Relaxed structures from a DFT study of AlCl3 adsorbed on Al-terminated RuAl(100) precovered with 5.6 Cl per nm²

They can include metastable forms and reference structures, such as a clean host or a free molecule. Learned potentials proposed many of the starting structures, and made any amorphous part.

A slab (Al49Cl9Ru36), relaxed in rev-vdW-DF2 with the first 48 atoms held:
94
Lattice="10.7907 0 0 -4.1503 9.9606 0 0 0 25" pbc="T T F"
Al 0 0 6
Al 4.15 0.83 6
Al 8.3 1.66 6
Al 1.66 2.49 6
Al 5.81 3.32 6
Al -0.83 4.15 6
Al 3.32 4.98 6
Al 7.471 5.81 6
Al 0.83 6.64 6
Al 4.98 7.471 6
Al -1.66 8.3 6
Al 2.49 9.131 6
Ru 2.075 0.415 7.496
Ru 6.225 1.245 7.496
Ru -0.415 2.075 7.496
Ru 3.735 2.905 7.496
Ru 7.886 3.735 7.496
Ru 1.245 4.565 7.496
Ru 5.395 5.395 7.496
Ru -1.245 6.225 7.496
Ru 2.905 7.056 7.496
Ru 7.055 7.886 7.496
Ru 0.415 8.716 7.496
Ru 4.565 9.546 7.496
Al 0 0 8.993
Al 4.15 0.83 8.993
Al 8.3 1.66 8.993
Al 1.66 2.49 8.993
Al 5.81 3.32 8.993
Al -0.83 4.15 8.993
Al 3.32 4.98 8.993
Al 7.471 5.81 8.993
Al 0.83 6.64 8.993
Al 4.98 7.471 8.993
Al -1.66 8.3 8.993
Al 2.49 9.131 8.993
Ru 2.075 0.415 10.489
Ru 6.225 1.245 10.489
Ru -0.415 2.075 10.489
Ru 3.735 2.905 10.489
Ru 7.886 3.735 10.489
Ru 1.245 4.565 10.489
Ru 5.395 5.395 10.489
Ru -1.245 6.225 10.489
Ru 2.905 7.056 10.489
Ru 7.055 7.886 10.489
Ru 0.415 8.716 10.489
Ru 4.565 9.546 10.489
Al 4.988 7.492 11.948
Al 0.04 0.021 12.03
Al 4.122 0.85 12.024
Al 8.32 1.663 11.956
Al 1.659 2.454 12.046
Al 5.8 3.315 11.987
Al -0.796 4.142 11.985
Al 3.302 4.95 11.967
Al 7.478 5.795 11.968
Al 0.825 6.647 11.982
Al -1.673 8.332 11.997
Al 2.452 9.126 11.97
Ru 5.354 5.431 13.449
Ru 4.51 9.558 13.447
Ru 6.282 1.257 13.518
Ru 7.933 3.71 13.458
Ru 1.253 4.597 13.526
Ru -1.241 6.212 13.51
Ru 2.934 7.031 13.466
Ru 7.062 7.848 13.47
Ru 0.374 8.727 13.492
Ru -0.448 2.075 13.577
Ru 3.739 2.93 13.557
Ru 2.083 0.395 13.989
Al 7.426 5.732 14.847
Al 4.355 0.919 14.898
Al 1.578 2.626 14.944
Al 5.869 3.414 14.858
Al 0.876 6.675 14.91
Al 4.991 7.512 14.856
Al -1.685 8.111 14.935
Al 2.457 9.066 14.861
Al 6.466 9.861 14.891
Al 8.285 1.66 15.001
Al -0.817 4.204 14.972
Al 3.315 4.978 14.986
Al 2.286 0.404 16.518
Cl 6.654 4.704 16.782
Cl 1.739 7.949 16.801
Cl 5.62 8.514 16.841
Cl -0.608 4.857 17.059
Cl 3.265 4.877 17.146
Cl 4.343 1.042 17.236
Cl 8.063 1.531 17.152
Cl -1.823 8.288 17.342
Cl 1.113 2.011 17.406

A slab (Al49Cl9Ru36), relaxed in rev-vdW-DF2 with the first 48 atoms held:
94
Lattice="10.7907 0 0 -4.1503 9.9606 0 0 0 25" pbc="T T F"
Al 0 0 6
Al 4.15 0.83 6
Al 8.3 1.66 6
Al 1.66 2.49 6
Al 5.81 3.32 6
Al -0.83 4.15 6
Al 3.32 4.98 6
Al 7.471 5.81 6
Al 0.83 6.64 6
Al 4.98 7.471 6
Al -1.66 8.3 6
Al 2.49 9.131 6
Ru 2.075 0.415 7.496
Ru 6.225 1.245 7.496
Ru -0.415 2.075 7.496
Ru 3.735 2.905 7.496
Ru 7.886 3.735 7.496
Ru 1.245 4.565 7.496
Ru 5.395 5.395 7.496
Ru -1.245 6.225 7.496
Ru 2.905 7.056 7.496
Ru 7.055 7.886 7.496
Ru 0.415 8.716 7.496
Ru 4.565 9.546 7.496
Al 0 0 8.993
Al 4.15 0.83 8.993
Al 8.3 1.66 8.993
Al 1.66 2.49 8.993
Al 5.81 3.32 8.993
Al -0.83 4.15 8.993
Al 3.32 4.98 8.993
Al 7.471 5.81 8.993
Al 0.83 6.64 8.993
Al 4.98 7.471 8.993
Al -1.66 8.3 8.993
Al 2.49 9.131 8.993
Ru 2.075 0.415 10.489
Ru 6.225 1.245 10.489
Ru -0.415 2.075 10.489
Ru 3.735 2.905 10.489
Ru 7.886 3.735 10.489
Ru 1.245 4.565 10.489
Ru 5.395 5.395 10.489
Ru -1.245 6.225 10.489
Ru 2.905 7.056 10.489
Ru 7.055 7.886 10.489
Ru 0.415 8.716 10.489
Ru 4.565 9.546 10.489
Al 4.163 0.825 11.975
Al 8.308 1.636 11.978
Al 1.643 2.467 11.953
Al 5.821 3.31 11.975
Al -0.844 4.18 11.973
Al 3.335 5.005 11.953
Al 7.458 5.838 12.01
Al 0.797 6.642 11.973
Al 5.019 7.494 12.046
Al -1.69 8.301 12.01
Al 2.515 9.133 11.978
Al 6.634 9.916 12.046
Ru 3.696 2.931 13.447
Ru 2.105 0.415 13.489
Ru 6.266 1.218 13.473
Ru -0.444 2.115 13.463
Ru 7.892 3.704 13.526
Ru 1.273 4.547 13.459
Ru 5.407 5.367 13.489
Ru -1.288 6.254 13.503
Ru 2.857 7.067 13.463
Ru 0.446 8.721 13.526
Ru 4.56 9.549 13.62
Ru 7.045 7.892 14.072
Al 4.208 0.91 14.857
Al 1.636 2.472 14.858
Al 5.759 3.236 14.857
Al -0.781 4.203 14.875
Al 3.328 5.009 14.858
Al 7.467 5.618 14.946
Al 0.801 6.575 14.875
Al -1.484 8.378 14.946
Al 0.015 0.216 14.952
Al 8.294 1.688 15.001
Al 4.786 7.373 14.952
Al 2.462 9.126 15.001
Al 7.183 7.801 16.624
Cl 4.805 2.192 16.792
Cl 0.126 5.311 16.811
Cl 1.05 1.601 16.871
Cl 3.906 5.885 16.871
Cl 8.367 2.11 17.128
Cl 2.1 8.896 17.128
Cl 7.383 5.63 17.285
Cl -1.528 8.451 17.285
Cl 5.748 8.757 17.867

A slab (Al49Cl9Ru36), relaxed in rev-vdW-DF2 with the first 48 atoms held:
94
Lattice="10.7907 0 0 -4.1503 9.9606 0 0 0 25" pbc="T T F"
Al 0 0 6
Al 4.15 0.83 6
Al 8.3 1.66 6
Al 1.66 2.49 6
Al 5.81 3.32 6
Al -0.83 4.15 6
Al 3.32 4.98 6
Al 7.471 5.81 6
Al 0.83 6.64 6
Al 4.98 7.471 6
Al -1.66 8.3 6
Al 2.49 9.131 6
Ru 2.075 0.415 7.496
Ru 6.225 1.245 7.496
Ru -0.415 2.075 7.496
Ru 3.735 2.905 7.496
Ru 7.886 3.735 7.496
Ru 1.245 4.565 7.496
Ru 5.395 5.395 7.496
Ru -1.245 6.225 7.496
Ru 2.905 7.056 7.496
Ru 7.055 7.886 7.496
Ru 0.415 8.716 7.496
Ru 4.565 9.546 7.496
Al 0 0 8.993
Al 4.15 0.83 8.993
Al 8.3 1.66 8.993
Al 1.66 2.49 8.993
Al 5.81 3.32 8.993
Al -0.83 4.15 8.993
Al 3.32 4.98 8.993
Al 7.471 5.81 8.993
Al 0.83 6.64 8.993
Al 4.98 7.471 8.993
Al -1.66 8.3 8.993
Al 2.49 9.131 8.993
Ru 2.075 0.415 10.489
Ru 6.225 1.245 10.489
Ru -0.415 2.075 10.489
Ru 3.735 2.905 10.489
Ru 7.886 3.735 10.489
Ru 1.245 4.565 10.489
Ru 5.395 5.395 10.489
Ru -1.245 6.225 10.489
Ru 2.905 7.056 10.489
Ru 7.055 7.886 10.489
Ru 0.415 8.716 10.489
Ru 4.565 9.546 10.489
Al 10.777 0.014 11.967
Al 4.124 0.841 11.985
Al 8.306 1.66 11.976
Al 1.673 2.531 12.028
Al 5.79 3.294 11.959
Al -0.801 4.156 12.023
Al 3.283 4.961 12.027
Al 7.51 5.839 11.974
Al 0.836 6.592 11.998
Al 4.986 7.459 11.967
Al -1.659 8.289 11.98
Al 2.49 9.146 11.969
Ru 5.455 5.37 13.443
Ru 2.036 0.375 13.49
Ru 6.187 1.239 13.492
Ru -0.395 2.067 13.522
Ru 7.824 3.756 13.488
Ru -1.216 6.25 13.528
Ru 2.895 7.088 13.465
Ru 7.05 7.925 13.509
Ru 0.421 8.713 13.475
Ru 4.575 9.508 13.489
Ru 3.77 2.906 13.574
Ru 1.242 4.569 13.967
Al 8.275 1.63 14.746
Al 4.122 0.759 14.9
Al 1.752 2.344 14.923
Al -1.038 4.09 14.873
Al 3.49 5.074 14.892
Al 7.495 5.879 14.894
Al 0.849 6.803 14.931
Al 4.966 7.417 14.865
Al 2.523 9.181 14.938
Al 10.737 0.01 14.99
Al 5.834 3.273 14.998
Al -1.672 8.314 15.006
Al 1.031 4.524 16.502
Cl 4.334 6.239 16.818
Cl -2.794 6.812 16.89
Cl -0.735 9.651 16.852
Cl 10.57 0.109 17.143
Cl 6.078 3.192 17.148
Cl 2.798 9.533 17.061
Cl -1.025 3.879 17.204
Cl 0.986 6.572 17.346
Cl 2.176 2.872 17.38

A slab (Al49Cl9Ru36), relaxed in rev-vdW-DF2 with the first 48 atoms held:
94
Lattice="10.7907 0 0 -4.1503 9.9606 0 0 0 25" pbc="T T F"
Al 0 0 6
Al 4.15 0.83 6
Al 8.3 1.66 6
Al 1.66 2.49 6
Al 5.81 3.32 6
Al -0.83 4.15 6
Al 3.32 4.98 6
Al 7.471 5.81 6
Al 0.83 6.64 6
Al 4.98 7.471 6
Al -1.66 8.3 6
Al 2.49 9.131 6
Ru 2.075 0.415 7.496
Ru 6.225 1.245 7.496
Ru -0.415 2.075 7.496
Ru 3.735 2.905 7.496
Ru 7.886 3.735 7.496
Ru 1.245 4.565 7.496
Ru 5.395 5.395 7.496
Ru -1.245 6.225 7.496
Ru 2.905 7.056 7.496
Ru 7.055 7.886 7.496
Ru 0.415 8.716 7.496
Ru 4.565 9.546 7.496
Al 0 0 8.993
Al 4.15 0.83 8.993
Al 8.3 1.66 8.993
Al 1.66 2.49 8.993
Al 5.81 3.32 8.993
Al -0.83 4.15 8.993
Al 3.32 4.98 8.993
Al 7.471 5.81 8.993
Al 0.83 6.64 8.993
Al 4.98 7.471 8.993
Al -1.66 8.3 8.993
Al 2.49 9.131 8.993
Ru 2.075 0.415 10.489
Ru 6.225 1.245 10.489
Ru -0.415 2.075 10.489
Ru 3.735 2.905 10.489
Ru 7.886 3.735 10.489
Ru 1.245 4.565 10.489
Ru 5.395 5.395 10.489
Ru -1.245 6.225 10.489
Ru 2.905 7.056 10.489
Ru 7.055 7.886 10.489
Ru 0.415 8.716 10.489
Ru 4.565 9.546 10.489
Al 4.169 0.79 12.032
Al 8.317 1.645 11.984
Al 1.653 2.488 11.964
Al 5.802 3.294 11.96
Al -0.83 4.166 11.98
Al 3.316 5.01 11.966
Al 7.503 5.798 11.964
Al 0.792 6.672 12.017
Al 4.941 7.473 11.969
Al -1.626 8.326 12.038
Al 2.461 9.131 12.012
Al -4.131 9.95 11.984
Ru 5.43 5.376 13.449
Ru 2.1 0.458 13.531
Ru 6.258 1.234 13.492
Ru -0.384 2.055 13.48
Ru 3.704 2.94 13.462
Ru 7.856 3.716 13.485
Ru 1.271 4.56 13.503
Ru -1.263 6.26 13.546
Ru 2.842 7.082 13.495
Ru 7.014 7.831 13.455
Ru 4.596 9.533 13.543
Ru 0.383 8.74 14.135
Al -0.856 4.119 14.757
Al 8.363 1.696 14.941
Al 5.795 3.3 14.867
Al 3.377 5.029 14.864
Al 4.934 7.386 14.857
Al 6.641 9.947 14.886
Al 4.181 1.063 14.98
Al 1.63 2.534 14.978
Al 7.487 5.753 14.958
Al 0.814 6.45 14.966
Al -1.907 8.344 14.967
Al 2.662 9.19 14.96
Al 0.561 8.616 16.709
Cl 5.109 2.372 16.848
Cl 4.194 6.102 16.796
Cl -3.42 9.13 16.857
Cl 8.785 2.016 17.049
Cl 1.609 2.836 17.121
Cl 7.698 5.607 17.108
Cl 0.669 6.404 17.28
Cl 2.7 9.178 17.268
Cl -0.531 9.545 18.262

A slab (Al48Cl6Ru36), relaxed in rev-vdW-DF2 with the first 48 atoms held:
90
Lattice="10.7907 0 0 -4.1503 9.9606 0 0 0 25" pbc="T T F"
Al 0 0 6
Al 4.15 0.83 6
Al 8.3 1.66 6
Al 1.66 2.49 6
Al 5.81 3.32 6
Al -0.83 4.15 6
Al 3.32 4.98 6
Al 7.471 5.81 6
Al 0.83 6.64 6
Al 4.98 7.471 6
Al -1.66 8.3 6
Al 2.49 9.131 6
Ru 2.075 0.415 7.496
Ru 6.225 1.245 7.496
Ru -0.415 2.075 7.496
Ru 3.735 2.905 7.496
Ru 7.886 3.735 7.496
Ru 1.245 4.565 7.496
Ru 5.395 5.395 7.496
Ru -1.245 6.225 7.496
Ru 2.905 7.056 7.496
Ru 7.055 7.886 7.496
Ru 0.415 8.716 7.496
Ru 4.565 9.546 7.496
Al 0 0 8.993
Al 4.15 0.83 8.993
Al 8.3 1.66 8.993
Al 1.66 2.49 8.993
Al 5.81 3.32 8.993
Al -0.83 4.15 8.993
Al 3.32 4.98 8.993
Al 7.471 5.81 8.993
Al 0.83 6.64 8.993
Al 4.98 7.471 8.993
Al -1.66 8.3 8.993
Al 2.49 9.131 8.993
Ru 2.075 0.415 10.489
Ru 6.225 1.245 10.489
Ru -0.415 2.075 10.489
Ru 3.735 2.905 10.489
Ru 7.886 3.735 10.489
Ru 1.245 4.565 10.489
Ru 5.395 5.395 10.489
Ru -1.245 6.225 10.489
Ru 2.905 7.056 10.489
Ru 7.055 7.886 10.489
Ru 0.415 8.716 10.489
Ru 4.565 9.546 10.489
Al 4.137 0.853 11.984
Al 8.289 1.658 11.989
Al 1.672 2.514 11.976
Al 5.806 3.295 11.991
Al -0.83 4.157 11.986
Al 3.327 4.967 11.998
Al 7.488 5.831 11.995
Al 0.819 6.618 11.96
Al 5.008 7.462 11.992
Al -1.677 8.293 11.988
Al 2.508 9.156 11.969
Al 6.618 9.942 11.99
Ru 2.038 0.41 13.464
Ru 6.189 1.222 13.53
Ru -0.416 2.062 13.504
Ru 5.447 5.361 13.493
Ru -1.253 6.255 13.53
Ru 2.904 7.088 13.456
Ru 0.44 8.729 13.459
Ru 4.565 9.507 13.539
Ru 3.757 2.909 13.594
Ru 7.852 3.756 13.552
Ru 1.272 4.577 13.566
Ru 7.051 7.897 13.609
Al 8.28 1.641 14.783
Al 1.663 2.473 14.791
Al -0.84 4.156 14.778
Al 0.834 6.67 14.765
Al 4.095 0.776 14.921
Al 3.381 5.046 14.901
Al 4.947 7.389 14.913
Al -1.626 8.358 14.918
Al 10.752 0.005 15.004
Al 5.818 3.263 15.024
Al 7.507 5.842 15.018
Al 2.506 9.15 14.983
Cl 4.121 6.136 16.829
Cl -0.866 9.53 16.829
Cl 10.568 0.345 17.142
Cl 2.609 9.236 17.136
Cl 5.777 2.936 17.16
Cl 7.869 6.001 17.154
